r²SCAN run on Ni5RhPt4 [#123] finished: absorption of a small sphere in water (400 to 700 nm) = 13 μm²/μm³, absorption of a small sphere in water (700 to 1350 nm) = 3.0 μm²/μm³
r²SCAN run on CrFeRh2 [I-4m2] finished: absorption of a small sphere in water (400 to 700 nm) = 8.6 μm²/μm³, absorption of a small sphere in water (700 to 1350 nm) = 3.1 μm²/μm³
r²SCAN run on YNiSn4 [#65] finished: absorption of a small sphere in water (400 to 700 nm) = 14 μm²/μm³, absorption of a small sphere in water (700 to 1350 nm) = 3.9 μm²/μm³
r²SCAN run on SrY3Al8 [#156] finished: absorption of a small sphere in water (400 to 700 nm) = 12 μm²/μm³, absorption of a small sphere in water (700 to 1350 nm) = 5.4 μm²/μm³
r²SCAN run on LaCo5P2 [Immm] finished: absorption of a small sphere in water (400 to 700 nm) = 18 μm²/μm³, absorption of a small sphere in water (700 to 1350 nm) = 4.4 μm²/μm³
r²SCAN run on CaY2AlN [#123] finished: absorption of a small sphere in water (400 to 700 nm) = 14 μm²/μm³, absorption of a small sphere in water (700 to 1350 nm) = 4.7 μm²/μm³
r²SCAN run on Cu3Au4Ga2 [C2/m] finished: absorption of a small sphere in water (400 to 700 nm) = 24 μm²/μm³, absorption of a small sphere in water (700 to 1350 nm) = 2.3 μm²/μm³
r²SCAN run on WCr4Ir [#216] finished: absorption of a small sphere in water (400 to 700 nm) = 9.4 μm²/μm³, absorption of a small sphere in water (700 to 1350 nm) = 2.5 μm²/μm³
r²SCAN run on CuZn2 [Cmcm] finished: absorption of a small sphere in water (400 to 700 nm) = 15 μm²/μm³, absorption of a small sphere in water (700 to 1350 nm) = 1.6 μm²/μm³
r²SCAN run on LaCo2Si [#63] finished: absorption of a small sphere in water (400 to 700 nm) = 17 μm²/μm³, absorption of a small sphere in water (700 to 1350 nm) = 4.3 μm²/μm³
r²SCAN run on YCo2Cu [R3m] finished: absorption of a small sphere in water (400 to 700 nm) = 14 μm²/μm³, absorption of a small sphere in water (700 to 1350 nm) = 5.0 μm²/μm³
r²SCAN run on ScMgNiPt [F-43m] finished: absorption of a small sphere in water (400 to 700 nm) = 27 μm²/μm³, absorption of a small sphere in water (700 to 1350 nm) = 5.3 μm²/μm³
r²SCAN run on Ni8ZnSi2 [Immm] finished: absorption of a small sphere in water (400 to 700 nm) = 22 μm²/μm³, absorption of a small sphere in water (700 to 1350 nm) = 3.8 μm²/μm³
r²SCAN run on Ti4Zn2In5 [P2/m] finished: absorption of a small sphere in water (400 to 700 nm) = 14 μm²/μm³, absorption of a small sphere in water (700 to 1350 nm) = 4.7 μm²/μm³
r²SCAN run on TbRuGe [#62] finished: absorption of a small sphere in water (400 to 700 nm) = 14 μm²/μm³, absorption of a small sphere in water (700 to 1350 nm) = 5.2 μm²/μm³
r²SCAN run on Cu3MgTe4 [#215] finished: absorption of a small sphere in water (400 to 700 nm) = 31 μm²/μm³, absorption of a small sphere in water (700 to 1350 nm) = 12 μm²/μm³
r²SCAN run on ScCoIr [#74] finished: absorption of a small sphere in water (400 to 700 nm) = 12 μm²/μm³, absorption of a small sphere in water (700 to 1350 nm) = 3.9 μm²/μm³
r²SCAN run on Mg7Ga [#187] finished: absorption of a small sphere in water (400 to 700 nm) = 4.9 μm²/μm³, absorption of a small sphere in water (700 to 1350 nm) = 1.4 μm²/μm³
r²SCAN run on Mn3InC [Pm-3m] finished: absorption of a small sphere in water (400 to 700 nm) = 14 μm²/μm³, absorption of a small sphere in water (700 to 1350 nm) = 4.3 μm²/μm³
r²SCAN run on Ir3Te2Se4 [C2/m] finished: absorption of a small sphere in water (400 to 700 nm) = 8.1 μm²/μm³, absorption of a small sphere in water (700 to 1350 nm) = 3.4 μm²/μm³
r²SCAN run on Zr2Rh2Ga3 [#12] finished: absorption of a small sphere in water (400 to 700 nm) = 15 μm²/μm³, absorption of a small sphere in water (700 to 1350 nm) = 5.2 μm²/μm³
r²SCAN run on Mg5Ag4In4 [#87] finished: absorption of a small sphere in water (400 to 700 nm) = 7.6 μm²/μm³, absorption of a small sphere in water (700 to 1350 nm) = 2.1 μm²/μm³
r²SCAN run on MgPd3 [#59] finished: absorption of a small sphere in water (400 to 700 nm) = 18 μm²/μm³, absorption of a small sphere in water (700 to 1350 nm) = 5.3 μm²/μm³
r²SCAN run on Zr3PN [Cmcm] finished: absorption of a small sphere in water (400 to 700 nm) = 18 μm²/μm³, absorption of a small sphere in water (700 to 1350 nm) = 4.6 μm²/μm³